At the r2SCAN level, Rb2LaAtO6 (R-3m) shows an electrons per atom (filled shells, At 6p) of 1.5, a band centre from the valence band top (filled shells, At 6p) of -5.12 eV, an electrons per atom (filled shells, O 2p) of 4.9 and a band centre from the valence band top (filled shells, O 2p) of -1.73 eV.

At the r2SCAN+U level, low-temperature 2H-BaMnO3 shows a gap slope with pressure of 3.2 meV/GPa, a calculated gap slope with log volume of -0.24 eV, a calculated least direct gap slope with log volume of -0.24 eV, a log moment slope with log volume of 0.31 and a hydrostatic bulk modulus of 75.0 GPa.

At the r2SCAN+rVV10 shifted to the HSE06 gap level, Ba2GeS4 (Pnma) shows an onset of direct absorption at 1 per μm of 3.55 eV, a calculated onset above band gap of 0.18 eV, an onset of direct absorption at 10 per μm of 4.30 eV, a direct absorption at 589 nm of 0.00 per μm and an efficiency of an ideal solar cell 0.5 μm thick by direct absorption of 1.1 %.

According to r2SCAN, CaLaMg2 (P4/mmm) has a wavelength (dip in reflectance) of 540 nm and a reflectance (dip in reflectance) of 55 %.

At the r2SCAN+U level, graftonite Fe3(PO4)2 shows an electron effective mass of 0.67 electron masses.

At the r2SCAN level, Mg2CuIn3 (Cmcm) shows a states at the Fermi level per eV per atom of its element (Cu 3d) of 0.071, a states at the Fermi level per eV per atom of its element (In 5s) of 0.088 and a states at the Fermi level per eV per atom of its element (In 5p) of 0.39.

According to r2SCAN, HfNiPdGa (F-43m) has a formation energy of -0.61 eV per atom.

According to r2SCAN+rVV10, BeGeBr4 (Cmcm) has a nearest neighbours (Be–Br) of 2.14 Å and a nearest neighbours (Ge–Br) of 2.55 Å.

According to r2SCAN+rVV10 shifted to the HSE06 gap, C4H7N9 (P2_1/c) has a refractive index at long wavelengths of 1.72, an electronic permittivity of 2.96, a refractive index at 589 nm of 1.75, a birefringence at long wavelengths of 0.357, a birefringence at 589 nm of 0.384 and a Abbe number of 31.

At the r2SCAN level, Sr2Zn3Sn5 (Ibam) shows a states at the Fermi level of 0.27 per eV per atom.

According to r2SCAN+U, BiMgCo3O8 (R-3m) has a quadrupole coupling size (Mg) of 0.371 MHz, a highest NQR line (Mg) of 0.111 MHz, a field gradient Vzz (Co) of -8.65 ×10²¹ V/m², a field gradient's asymmetry (Co) of 0.02, a quadrupole coupling size (Co) of 87.9 MHz and a highest NQR line (Co) of 18.8 MHz.

According to r2SCAN, YVB4 (Pbam) has a nearest neighbours (B–B) of 1.76 Å, a nearest neighbours (V–B) of 2.28 Å and a nearest neighbours (Y–B) of 2.63 Å.

According to r2SCAN, Zr3Tc2Al (P4/mmm) has a states at the Fermi level per eV per atom of its element (Zr 4d) of 0.44, a states at the Fermi level per eV per atom of its element (Tc 4d) of 0.36 and a states at the Fermi level per eV per atom of its element (Al 3p) of 0.24.

At the r2SCAN level, SrBi2Al2O7 (R32) shows a shear modulus of 24.2 GPa, a Young's modulus of 64.0 GPa, a Poisson ratio of 0.33, a density of 5.60 g/cm³, a hydrostatic bulk modulus of 59.8 GPa and a universal anisotropy index of 0.74.

According to r2SCAN, BaCuSn2 (Cmcm) has a colour CIELAB (L*) of 75, a colour CIELAB (a*) of 0.00, a colour CIELAB (b*) of 4 and a colour CIELAB (C*) of 4.

According to r2SCAN+rVV10, CeBi3S6 (P21/m) has a calculated band gap of 0.62 eV.

According to HSE06, PdSiSe (Pca2_1) has a calculated least direct gap of 0.88 eV and a calculated band gap with spin-orbit coupling of 0.37 eV.

At the r2SCAN level, ordered SrPt2Sb0.5As1.5 (P-4m2) shows a colour CIELAB (L*) of 73, a colour CIELAB (a*) of -2, a colour CIELAB (b*) of 11 and a colour CIELAB (C*) of 11.

At the r2SCAN level, Hf2Ga3 (Fdd2) shows a resistivity times mean free path along worst axis of 25.7 ×10⁻¹⁶ Ω m².

According to r2SCAN+rVV10, Ba2SrBi2 (P-3m1) has a mean Bader basin volume (Ba) of 33.2 Å³, a mean Bader basin volume (Sr) of 24.9 Å³ and a mean Bader basin volume (Bi) of 64.7 Å³.

According to r2SCAN, ThRu2SiC (Cmcm) has a plasma frequency of 2.98 eV, a rms Fermi velocity of 3.89 ×10⁵ m/s, a resistivity times mean free path of 22.7 ×10⁻¹⁶ Ω m², a lowest plasma frequency of 2.40 eV, a highest plasma frequency of 3.70 eV and a resistivity times mean free path along best axis of 15.5 ×10⁻¹⁶ Ω m².

At the HSE06 level, MgTcF6 (P-31c) shows a calculated least direct gap of 4.48 eV.

At the r2SCAN+U+rVV10 level, GeV2I6 (C2/m) shows an electron mass within layers of 0.63 m_e, an electron density of states mass of 0.73 m_e, an effective density of conduction states at 300 K of 1.6e+19 per cm³, a distance to the next conduction band of its spin of 0.17 eV, a distance to the conduction bottom of the other spin of 0.09 eV and a hole mass of 1.7 m_e.

At the r2SCAN level, Ni3RuAl4 (P4/mmm) shows a mean Bader charge (Ni) of -1.69 e, a mean Bader charge (Ru) of -2.54 e and a mean Bader charge (Al) of 1.90 e.

At the r2SCAN+rVV10 level, Tl2YGaBr6 (R3) shows an electrons per atom (filled shells, Tl 6s) of 2.0, a band centre from the valence band top (filled shells, Tl 6s) of -3.98 eV, an electrons per atom (filled shells, Tl 6p) of 0.7, an electrons per atom (filled shells, Y 4d) of 1.7, an electrons per atom (filled shells, Ga 4s) of 1.9 and a band centre from the valence band top (filled shells, Ga 4s) of -2.85 eV.

According to r2SCAN+rVV10 shifted to the HSE06 gap, Sr6N2Te3 (I4/mmm) has a refractive index at long wavelengths of 2.37, an electronic permittivity of 5.60, a refractive index at 589 nm of 2.61, a birefringence at long wavelengths of 0.112, a birefringence at 589 nm of 0.082 and an onset of direct absorption at 1 per μm of 1.80 eV.

At the r2SCAN level, Ca2MgZn4Al3 (P-4m2) (remark: metallic, and in good metals electrons carry most of the heat) shows a bulk over shear modulus of 2.23, a longitudinal sound speed of 5.00 km/s, a transverse sound speed of 2.65 km/s, a mean sound speed of 2.96 km/s, a Debye temperature of 324 K and a minimum lattice thermal conductivity of 0.78 W/(m K).

At the r2SCAN+rVV10 level, ordered Cs0.5Rb1.5AgAs (Pm) shows a bulk over shear modulus of 2.36, a longitudinal sound speed of 2.68 km/s, a transverse sound speed of 1.40 km/s, a mean sound speed of 1.56 km/s, a Debye temperature of 145 K and a minimum lattice thermal conductivity of 0.30 W/(m K).

At the r2SCAN+U shifted to the HSE06 gap level, Co4B2S6O25 (P-1) shows a refractive index at 589 nm (at 20° from b) of 1.66, a refractive index at 589 nm (at 50° from c) of 1.67 and a refractive index at 589 nm (along a) of 1.70.

According to r2SCAN+rVV10, ZnSb2F12 (P-1) has a bulk modulus of 29 GPa.

At the r2SCAN+rVV10 level, LiIn5Cl6 (C2/m) shows an electron density of states mass of 0.50 m_e, an effective density of conduction states at 300 K of 8.9e+18 per cm³, a distance to the next conduction band of 1.53 eV, a hole mass of 0.49 m_e, a hole density of states mass of 0.89 m_e and an effective density of valence states at 300 K of 2.1e+19 per cm³.

According to r2SCAN+rVV10, TlIn2UCl8 (P2/m) has a site moments (U) of 1.16 μB.